Simulation summary

compound  symmetry  case  functional  percentage of magnetic-ion-derived states at the poorer edge of the DMFT gap Eg, reported as 0 if Eg is zero or set by a wide band [%]
monoclinic Mn2Ge3O8  C2/m  double counting: following, kelvin: 600  PBEsol+DMFT at 600 K  0.0
CuO  P42/mmc  double counting: following, kelvin: 600  PBEsol+DMFT at 600 K  48
orthorhombic RuPbO3  Imma  double counting: following, kelvin: 600  PBEsol+DMFT at 600 K  0.0
cubic Mn16Nb6Si7  Fm-3m  double counting: fixed, kelvin: 600  PBEsol+DMFT at 600 K with a fixed double counting  0.0